Calculated properties

PBEsol on r2SCAN+rVV10 geometries run on substrate-free ZrO2 film with a thickness of 12 cation layers, cut parallel to the (101) plane of the polar Pca21 crystal, polar axis [001], no adsorbates, faces labeled by the initial (as-cut) polarization direction (remark: not checked against measurements; the film left that phase as it relaxed, and what it became depends on the search) finished: excess energy per surface area (mean of both faces, relative to the crystal) = 1.546 J/m², energy relative to the bulk monoclinic (P21/c) phase = 350.5 meV per cation, vacuum level at the polarization's positive face minus that at its negative face = -0.01 eV
one-shot HSE06 on r2SCAN+rVV10 orbitals and geometries run on (111) slab in vacuum with 5 cation layers cut from bulk rhombohedral HfO2 (space group R3), Miller indices on a 5.1 × 5.1 × 5.1 Å lattice, 1 HF per 44 Å² cell on each face, face names set by the polarization of the unrelaxed cut (remark: not checked against measurements; the film left that phase as it relaxed, and what it became depends on the search) finished: excess energy per surface area (mean of both faces, relative to the crystal and free HF at 0 K) = 0.155 J/m², energy relative to the bulk monoclinic (P21/c) phase and free HF at 0 K = 253.6 meV per cation
r2SCAN on r2SCAN+rVV10 geometries run on P-3m1 hexagonal La2O3 (0001) film, free-standing, 4 cation layers, hkl for a 3.9 × 3.9 × 6.1 Å cell, 2×2 in-plane cell, +3 HCl per face per 53 Å² (remark: not checked against measurements; the film left that phase as it relaxed, and what it became depends on the search; the phase may yet survive in DFT) finished: excess energy per surface area (mean of both faces, relative to the crystal and free HCl at 0 K) = -1.160 J/m², energy relative to the bulk hexagonal (P-3m1) phase and free HCl at 0 K = -483.5 meV per cation, energy change from the bare film (per HCl taken up, negative if favorable) = -2.169 eV